DFT results

thermal ALD of Ru on Ru(0001) using RuH2(PF3)4 and (CH3)3CNH2, doses: 10 Pa for 2 s then 100 Pa for 10 s, with 5 s purges by a mean-field microkinetic model on rev-vdW-DF2 (worse than guessing on published processes) (remark: this model missed its lab check; no growth of Ru, with solid C favoured; that may be false, as this functional puts deposition too far uphill) → net areal density of Ru atoms added per cycle at 100 °C 0.00 atoms/nm², net areal density of Ru atoms added per cycle at 200 °C 0.00 atoms/nm², net areal density of Ru atoms added per cycle at 300 °C 0.00 atoms/nm², net areal density of Ru atoms added per cycle at 400 °C 0.00 atoms/nm²